gas-phase reaction SiH3OCH(CH2N(CH3)2)(CH3) → CH3N(CH3)CH2C(CH3)O + SiH4 by optB88-vdW//PBE0-D3(BJ) (remark: not checked against measurements) -> reaction enthalpy at 298 K 134.5 kJ/mol
gas-phase protolysis CuCl + (CH3)3CNH2 → Cu((CH3)3CNH) + HCl by PW6B95-D3(BJ)//ωB97X-D3(BJ) (remark: the same calculation in ωB97M-V missed its lab check on transition metals' reaction enthalpies) -> enthalpy of reaction at 298 K 135.9 kJ/mol
the gas-phase ligand exchange AlH(CH3)2 + SiH2Cl2 → AlH(CH3)Cl + SiH2ClCH3 by CCSD(T)//ωB97X-D3(BJ) (remark: not checked against measurements) -> enthalpy of reaction at 298 K -83.5 kJ/mol
the gas-phase silylation CoCp(CO)2 + SiH4 → Co(SiH3)(CO)2 + CpH by CCSD(T)//ωB97X-D3(BJ) (remark: not checked against measurements; a ground state's spin is unsure) -> enthalpy of reaction at 298 K 265.1 kJ/mol
gas-phase reaction Al(iPr-amd)(C2H5)2 → Al(iPr-amd) + CH3CH2CH2CH3, iPr-amd: N,N'-diisopropylacetamidinate by r2SCAN-D4//PBE0-D3(BJ) (remark: not checked against measurements) -> reaction enthalpy at 298 K 171.9 kJ/mol
the gas-phase reaction SiCl3OCH3 → SiHCl3 + HCHO by r2SCAN-D4//PBE0-D3(BJ) -> reaction enthalpy at 298 K 204.6 kJ/mol
gas-phase reaction Hf(CH3O)(MeCp)2(CH3) → Hf(HCHO)(MeCp)2 + CH4 by optB88-vdW//PBE0-D3(BJ) (remark: not checked against measurements) -> reaction enthalpy at 298 K 98.8 kJ/mol
gas-phase reaction ZnCl(OiPr) → ZnCl(OH) + propene by CCSD(T)//PBE0-D3(BJ) (remark: not checked against measurements) -> reaction enthalpy at 298 K 60.5 kJ/mol
gas-phase reaction Al(MeCp)I2 → AlHI2 + cyclo[C(CH2)CHCHCHCH] by ωB97M(2)//PBE0-D3(BJ) (remark: not checked against measurements) -> reaction enthalpy at 298 K 207.7 kJ/mol
the gas-phase oxidative addition Ru(CO)4 + HCl → RuHCl(CO)4 by r2SCAN-D4//ωB97X-D3(BJ) (remark: the same calculation in ωB97M-V missed its lab check on transition metals' reaction enthalpies) -> enthalpy of reaction at 298 K -128.1 kJ/mol
gas-phase reaction ZrBr4 + H2O → ZrBr3(OH) + HBr by r2SCAN-D4//PBE0-D3(BJ) (remark: not checked against measurements) -> reaction enthalpy at 298 K 15.9 kJ/mol
gas-phase ligand exchange Ru(C2H5)Cp(CO)2 + AlI3 → RuCpI(CO)2 + Al(C2H5)I2 by PW6B95-D3(BJ)//ωB97X-D3(BJ) (remark: not checked against measurements) -> enthalpy of reaction at 298 K -8.2 kJ/mol
gas-phase reaction SiCl3OC(CH3)(CHC(CH3)(O)) → CH3C(O)CHCCH2 + SiCl3OH by ωB97M(2)//PBE0-D3(BJ) (remark: not checked against measurements) -> reaction enthalpy at 298 K 129.0 kJ/mol
gas-phase reaction chd → cyclo[CH2CHCHCHCHCH] + H, chd: 1,3-cyclohexadiene by ωB97M(2)//PBE0-D3(BJ) -> reaction enthalpy at 298 K 316.6 kJ/mol
gas-phase reaction PH2(CF3) → PH + CHF3 by r2SCAN-D4//PBE0-D3(BJ) (remark: not checked against measurements) -> reaction enthalpy at 298 K 178.6 kJ/mol
the gas-phase insertion SiF4 + SiCl2 → SiCl2FSiF3 by r2SCAN-D4//ωB97X-D3(BJ) -> enthalpy of reaction at 298 K -127.1 kJ/mol
the gas-phase reaction Pt(CH3)3Cp → Pt(cyclo[CCHCHCHCH])(CH3)2 + CH4 by r2SCAN+rVV10//PBE0-D3(BJ) (remark: not checked against measurements) -> reaction enthalpy at 298 K 150.0 kJ/mol
gas-phase reaction Al(CH3CH(CH3)O)I2 → AlI2 + CH3CH(CH3)O by ωB97M-V//PBE0-D3(BJ) (remark: not checked against measurements) -> reaction enthalpy at 298 K 463.1 kJ/mol
gas-phase abstraction from WO₂Cl₂ by SiH₃ to form WO₂Cl and SiH₃Cl by ωB97M-V//ωB97X-D3(BJ) (remark: this method missed its lab check on transition metals' reaction enthalpies; strong spin-orbit coupling is left out) -> enthalpy of reaction at 298 K -24.6 kJ/mol, ΔG_rxn (100 °C, 1 bar) -31.3 kJ/mol, ΔG_rxn (200 °C, 1 bar) -32.7 kJ/mol, ΔG_rxn (300 °C, 1 bar) -34.1 kJ/mol, ΔG_rxn (400 °C, 1 bar) -35.3 kJ/mol
gas-phase reaction HiPr-amd → CH3CH(CH3)NC(CH3)NC(CH3)CH3 + H2, HiPr-amd: N,N'-diisopropylacetamidine by ωB97M-V//PBE0-D3(BJ) (remark: not checked against measurements) -> reaction enthalpy at 298 K 104.4 kJ/mol
gas-phase reaction HfCpCl3 + Si(OCH3)(OSiH3)3 → Hf(CH3O)CpCl2 + SiCl(OSiH3)3, second reactant: a molecular model of a methoxy group; surface modeled: silica by r2SCAN-D4//ωB97X-D3(BJ) (remark: not checked against measurements) -> enthalpy of reaction at 298 K 28.5 kJ/mol
protonolysis reaction AlCl₃ + HN(CH₃)₂ → Al(N(CH₃)₂)Cl₂ + HCl in the gas phase by PW6B95-D3(BJ)//ωB97X-D3(BJ) -> enthalpy of reaction at 298 K 51.6 kJ/mol
reaction Rh(CH₂CHCH₂)₃(g) + SiHCl₃(g) → Rh(CH₂CHCH₂)₂(SiCl₃)(g) + CH₃CHCH₂(g) by r2SCAN-D4//ωB97X-D3(BJ) (remark: not checked against measurements) -> enthalpy of reaction at 298 K -71.4 kJ/mol
the gas-phase reaction WF6 + B(OH)(OSiH3)2 → W(OB(OSiH3)2)F5 + HF, second reactant: a molecular model of boron's hydroxyl; surface modeled: silica by ωB97M-V//ωB97X-D3(BJ) (remark: not checked against measurements) -> enthalpy of reaction at 298 K 12.7 kJ/mol, ΔG_rxn (100 °C, 1 bar) 13.7 kJ/mol, ΔG_rxn (200 °C, 1 bar) 15.0 kJ/mol, ΔG_rxn (300 °C, 1 bar) 16.4 kJ/mol, ΔG_rxn (400 °C, 1 bar) 17.8 kJ/mol
gas-phase abstraction from GaF₃ by CH₃ to form GaF₂ and CH₃F by r2SCAN-D4//ωB97X-D3(BJ) -> enthalpy of reaction at 298 K 56.2 kJ/mol
the gas-phase protolysis Ni(CH2CHCH2)Cp + HCOOH → Ni(CH2CHCH2)(HCOO) + CpH by PBE0-D3(BJ)//ωB97X-D3(BJ) (remark: the same calculation in ωB97M-V missed its lab check on transition metals' reaction enthalpies) -> enthalpy of reaction at 298 K 33.8 kJ/mol
the gas-phase reaction ZnMe(NHiPr) → ZnMe(NH2) + propene by ωB97M-V//PBE0-D3(BJ) (remark: not checked against measurements) -> reaction enthalpy at 298 K 61.9 kJ/mol, ΔG (298 K, 1 bar) 13 kJ/mol, ΔG (500 K, 1 bar) -22 kJ/mol, ΔG (700 K, 1 bar) -57 kJ/mol
gas-phase reaction OCHNCO → NCHO + CO by ωB97M-V//PBE0-D3(BJ) (remark: not checked against measurements) -> reaction enthalpy at 298 K 349.8 kJ/mol
the gas-phase reaction SiH3CH2CHCH2 → SiH3CHCHCH2 + H by PBE0-D3(BJ) (remark: not checked against measurements) -> reaction enthalpy at 298 K 339.7 kJ/mol, entropy of reaction at 298 K and 1 bar 112 J/(mol K)
gas-phase reaction Hf(CH3)2Cp2 + SiH3NHSiH3 → Hf(N(SiH3)2)(CH3)2Cp + CpH, second reactant: a molecular model of an imide bridge; surface modeled: silicon nitride by r2SCAN-D4//ωB97X-D3(BJ) (remark: not checked against measurements) -> enthalpy of reaction at 298 K 57.8 kJ/mol
gas-phase reaction Ru(acac)2(cod) + NH3 → Ru(NH2)(acac)(cod) + Hacac, acac: acetylacetonato, cod: 1,5-cyclooctadiene by r2SCAN-D4//PBE0-D3(BJ) (remark: not checked against measurements) -> reaction enthalpy at 298 K 123.0 kJ/mol
gas-phase reaction Si(CH3)2(N(CH3)2)2 + Si(OH)(OSiH3)3 → Si(OH)(CH3)2(N(CH3)2) + Si(OSiH3)3(N(CH3)2), second reactant: a molecular model of a lone silanol; surface modeled: silica by PBE0-D3(BJ)//ωB97X-D3(BJ) (remark: not checked against measurements) -> enthalpy of reaction at 298 K -5.0 kJ/mol